Q: What does r2SCAN+rVV10 give for KIrP (P4/nmm)?
A: The enthalpy of formation is -0.60 eV/atom.

Q: What does r2SCAN+U give for triclinic AuNp(PO<sub>4</sub>)<sub>2</sub> (P-1)?
A: The mean atoms-in-molecules (AIM) charge on Au is 0.58 e, the mean atoms-in-molecules (AIM) charge on Np is 2.92 e, the mean atoms-in-molecules (AIM) charge on P is 3.89 e and the mean atoms-in-molecules (AIM) charge on O is -1.41 e.